{"formula": "α-Mg2GeO4", "case": "Ge antisite on the Mg site, site 4c at 0.22 0.25 0.49", "xc": "HSE06 hybrid DFT", "remark": "further charges may be stable", "charge-state transition level (2+/0) referenced to the VBM [eV]": 3.65, "charge-state transition level (2+/0) under the CBM [eV]": 1.83}
{"formula": "C8H8CoN4O2S2", "sg": "P21/c", "xc": "r2SCAN+rVV10", "exfoliation energy per unit area [meV/Å²]": 13.8, "energy of exfoliation [meV/atom]": 21, "ionization potential of the 2D sheet [eV]": 4.93, "single-layer electron affinity [eV]": 3.58, "out-of-plane distance between a layer's outermost nuclei [Å]": 6.44}
{"formula": "NiPt2O6", "sg": "P-31m", "case": "(10-10)-oriented surface, half a plane of NiO2 termination above PtO2", "xc": "r2SCAN meta-GGA", "Δz of surface O (positive away from the slab center) [Å]": -0.13, "Δz of surface Ni (positive away from the slab center) [Å]": -0.45}
{"formula": "delafossite CuScO2", "sg": "R-3m", "case": "Mg substitutional on Cu", "xc": "r2SCAN with HSE06 band edges", "ZPL for capture of a valence-band hole (initial charge state 0) [eV]": 2.58, "Franck–Condon shift for hole capture at charge 0 [eV]": 0.41, "avg. phonon energy (h⁺ capture at q = 0) [meV]": 64, "HR factor S, lower limit (h⁺ capture, charge state 0)": 6.5, "classical activation energy for non-radiative capture of a hole by the defect with charge 0 [eV]": 2.84, "peak emission energy E_em for hole capture at charge 0 (if radiative) [eV]": 2.16}
{"formula": "β-Ga2O3", "sg": "C2/m", "case": "Fe on Ga's site next to Zn on Ga's site", "xc": "HSE06 hybrid DFT", "remark": "another spin is within 0.1 eV", "net magnetic moment of the defect with charge +2 [μ_B]": 6, "net magnetic moment of the defect with charge +1 [μ_B]": 3}
{"formula": "Mn4B2S6O25", "sg": "P-3", "case": "(10-11)-oriented surface, O (out of MnO3) termination above half a plane of O, S, MnO2 (out of MnO3) and O", "xc": "r2SCAN+U", "surface energy [J/m^2]": 0.42}
{"formula": "Sr2SnO4", "sg": "Cmce", "case": "self-trapped electron polaron", "xc": "r2SCAN meta-GGA", "remark": "no self-trapped carrier was found", "polaron binding energy [eV]": 0.00}
{"formula": "GeSi7", "sg": "P-43m", "case": "Ga on Ge's site, in the growth that favours it most", "xc": "r2SCAN with HSE06 band edges", "ΔH_f (E_F = E_VBM + E_g/2) [eV]": 0.51}